Simulation summary

* MoWVNb (space group F-43m): r²SCAN calculated energy band gap 0.0 eV
* PuTh<sub>3</sub>Sr<sub>3</sub>N<sub>8</sub> (space group R-3m): r²SCAN VB1–VB2 splitting in the spin channel of the VBM 0.59 eV
* TaScS<sub>4</sub> (space group P2/m): r2SCAN+rVV10 bulk modulus 39 GPa
* TcCu<sub>2</sub>KBr<sub>8</sub> (space group P-1): r2SCAN+U+rVV10 magnitude of the Cu quadrupole coupling constant 29.6 MHz, Cu NQR frequency ν<sub>NQR</sub> (highest line) 16.2 MHz, EFG tensor eigenvalue V<sub>zz</sub> for Tc -6.85 ×10²¹ V/m², η of the EFG at Tc 0.53, magnitude of the Tc quadrupole coupling constant 21.4 MHz, Tc NQR frequency ν<sub>NQR</sub> (highest line) 3.48 MHz
* CoHfY<sub>2</sub> (space group Pnma): r²SCAN volume per atom 24 Å3/atom
* Ni<sub>2</sub>BaS<sub>3</sub> (space group Cmcm): r²SCAN volume per atom 21 Å3/atom
* Rh<sub>4</sub>Ni<sub>5</sub>Fe<sub>4</sub> (space group I4/m): r²SCAN calculated energy band gap 0.0 eV
* ZrRhZn2 (space group Pmmn): r²SCAN Zr 4d PDOS per atom integrated over occupied states 3.5, occupied Zr 4d band center relative to the Fermi level -2.38 eV, Rh 4d PDOS per atom integrated over occupied states 8.5, occupied Rh 4d band center relative to the Fermi level -2.62 eV, Zn 3d PDOS per atom integrated over occupied states 9.9, occupied Zn 3d band center relative to the Fermi level -7.45 eV
* Pt<sub>2</sub>YGe (space group Cmcm): r²SCAN density of states at the Fermi level with spin-orbit coupling 0.32 per eV per atom
* Ba2ZnSnTe5 (space group Cmc21): r2SCAN+rVV10 density of states at the Fermi level with spin-orbit coupling 0.18 per eV per atom
* Ag2H2F5 (space group C2/m): r2SCAN shifted to the HSE06 gap direct-transition absorption onset at α = 10 × 10⁴ cm⁻¹ 0.84 eV, ideal PCE at 0.5 μm absorber thickness (direct transitions only) 15.3 %
* AlAgBr<sub>2</sub>Cl<sub>2</sub> (space group P1): r2SCAN+rVV10 Ag 4d PDOS per atom integrated over occupied states 9.9, Ag 4d-band center vs. VBM (occupied states) -1.54 eV, Al 3p PDOS per atom integrated over occupied states 1.5, Br 4p PDOS per atom integrated over occupied states 5.4, Br 4p-band center vs. VBM (occupied states) -1.88 eV, Cl 3p PDOS per atom integrated over occupied states 5.5